First-principles data

## gallium bismuthide (GaBi), slab cut parallel to the (110) plane, approximately 13 Å thick, with P on the outermost Bi sites
PBEsol results
remark: doubtful
D(E) averaged from about 0.2 eV below to about 0.2 eV above E_F: 0.143 states/eV per atom

## ordered Mg0.6Zn0.4O [#166], neutral zinc vacancy (VZn), calculated in a cell of 40 atoms
PBE results
cell spin magnetic moment: 1.936 Bohr magnetons
maximum spin magnetic moment on a single atom: 0.177 Bohr magnetons